Computed values

CCSD(T)//ωB97X-D3(BJ) gives the gas-phase dissociative ionization e⁻ + AlMe(NMe2)2 → Al(NMe2)2 + CH3⁺ + 2 e⁻ (remark: not checked against measurements) a thermochemical threshold at 0 K of 13.41 eV. B2GP-PLYP-D3(BJ)//ωB97X-D3(BJ) gives the gas-phase ion-pair formation e⁻ + SeCl(NEt2) → Se(NEt2)⁺ + Cl⁻ + e⁻ (remark: not checked against measurements) a thermochemical threshold at 0 K of 6.37 eV. CCSD(T)//ωB97X-D3(BJ) gives the gas-phase dissociative ionization e⁻ + TiCl4(AsH3) → TiCl4⁺ + AsH3 + 2 e⁻ (remark: not checked against measurements; some of this molecule's thresholds have a large triples correction) a thermochemical threshold at 0 K of 11.40 eV. PBE0-D3(BJ)//ωB97X-D3(BJ) gives the gas-phase dissociative electron attachment e⁻ + PdCpH → PdH + Cp⁻ (remark: not checked against measurements) a thermochemical threshold at 0 K of 0.21 eV. PBE0-D3(BJ)//ωB97X-D3(BJ) gives the gas-phase dissociative electron attachment e⁻ + MnCp(CO)(PH3) → Mn(CO)(PH3)⁻ + Cp (remark: not checked against measurements; a ground state's spin is unsure) a thermochemical threshold at 0 K of 2.90 eV. ωB97M-V//ωB97X-D3(BJ) gives the gas-phase dissociative electron attachment e⁻ + PtCl2(PMe3) → PtCl(PMe3)⁻ + Cl (remark: not checked against measurements) a thermochemical threshold at 0 K of 1.22 eV. r²SCAN-D4//ωB97X-D3(BJ) predicts that the gas-phase dissociative ionization e⁻ + LaCl2(OtBu) → LaCl2⁺ + OtBu + 2 e⁻ (remark: not checked against measurements) has a thermochemical threshold at 0 K of 10.79 eV. r²SCAN-D4//ωB97X-D3(BJ) predicts that hfac⁻ formation by DEA to gaseous GeCl₃(1,1,1,5,5,5-hexafluoropentane-2,4-dionato), with GeCl₃ as the neutral co-fragment (hfac: hexafluoroacetylacetonato) (remark: not checked against measurements) has a thermochemical threshold at 0 K of -1.30 eV.